Calculations on trigonal Hf₆CN [P312] with SevenNet-l3i5 (machine-learned potential) yield an energy of formation of -0.77 eV/atom.

With SevenNet-l3i5 (machine-learned potential), we obtain for monoclinic Y₄Ga₂O [P2₁/m] an energy of formation of -1.16 eV/atom.